Simulation summary

At the DFT (r2SCAN) level, orthorhombic La2PdGa3 [Fmmm, orthorhombic] shows a reflectance (450 nm) of 42 %, a reflectance (550 nm) of 43 %, a reflectance (633 nm) of 46 % and a reflectance (650 nm) of 46 %.